r2SCAN+rVV10 predicts that a-Si0.5K0.3P0.11Na0.09O1.47 (remark: a learned potential made the glass) has a mass density ρ_m of 2.391 g/cc, a Young modulus of 37.7 GPa, an average cation coordination of 4.93, an average bond distance of 2.188 Å and a per-atom formation energy of -2.72 eV per atom. r2SCAN with HSE06's shift predicts that a-Si0.73P0.2B0.07O2.065 (remark: a learned potential made the glass) has a computed optical band gap E_g from the Tauc plot of 7.85 eV and a refractive index at 633 nm of 1.473. r2SCAN+rVV10 gives amorphous Si73Ba15K12 oxide (remark: a learned potential made the glass) a mass density ρ_m of 2.911 g/cc, a Young modulus of 54.7 GPa, an average cation coordination of 4.88, an average bond distance of 2.117 Å and a per-atom formation energy of -3.00 eV per atom. DFT-r2SCAN predicts that amorphous boron silicon oxynitride (Si/(B+Si) = 0.49, N/(N+O) = 0.3) (remark: a learned potential made the glass) has a static dielectric constant ε_0 of 4.18. DFT-r2SCAN predicts that amorphous Ta45Si40Y15 oxynitride with 40% N (remark: a learned potential made the glass) has a computed E_g including tail states of 2.62 eV. r2SCAN with HSE06's shift gives amorphous Si91Al9 oxynitride with 35% N (remark: a learned potential made the glass) a computed optical band gap E_g from the Tauc plot of 5.49 eV and a refractive index at 633 nm of 1.711. DFT-r2SCAN predicts that amorphous Al61Si22Y17 oxynitride with 50% N (remark: a learned potential made the glass) has a static dielectric constant ε_0 of 11.0. DFT-r2SCAN predicts that a-B0.65Zn0.27Al0.08O1.365 (remark: a learned potential made the glass) has a static dielectric constant ε_0 of 6.58. DFT-r2SCAN predicts that amorphous Si25Ga15Ag10S50 (remark: a learned potential made the glass) has a static dielectric constant ε_0 of 10.7. DFT-r2SCAN gives Co0.43Fe0.27Ta0.08B0.22 metallic glass (remark: a learned potential made the glass) a mass density ρ_m of 9.094 g/cc, an average coordination number of 12.1, an average bond distance of 2.460 Å and a per-atom formation energy of -0.0138 eV per atom. r2SCAN with HSE06's shift predicts that a-Zn0.6Ge0.26W0.14O1.54 (remark: a learned potential made the glass) has a computed optical band gap E_g from the Tauc plot of 3.81 eV and a refractive index at 633 nm of 1.918. DFT-r2SCAN gives amorphous Zr54Ti30Nb16 oxide (remark: a learned potential made the glass) a static dielectric constant ε_0 of 27.1.